DFT results

[r2SCAN meta-GGA] Ni2Cu3Ag3Al2 [Pm, #6]: mean distance from Cu to its 12 nearest neighbours = 2.709 Å, mean distance from Ag to its 12 nearest neighbours = 2.739 Å
[r2SCAN+SOC] WRh2(001) surface [I4_1/amd, #141], 11.5 Å film: work function = 4.97 eV